Crystal  Space group  Functional  Result
orthorhombic B1 Be1 W2  Amm2, #38  r2SCAN  density 14.91 g/cc; decomposition energy ΔEd (compound minus competing phases) -52 meV atom⁻¹; cohesion energy 6.86 eV/atom; DOS at the Fermi level 0.37 per eV per atom
orthorhombic O12 P2 Pb1 Si1 Sn4  Iba2, #45  r2SCAN+rVV10  density 5.00 g/cc; decomposition energy ΔEd (compound minus competing phases) 21 meV atom⁻¹; cohesion energy 5.22 eV/atom
ZrTi2O6  Pbcn  HSE06  calculated direct band gap 4.86 eV
trigonal Cu1 Lu1 S2  P3m1, #156  r2SCAN, of the electrons alone, at long wavelengths  refraction index 2.771; birefringence δ 0.047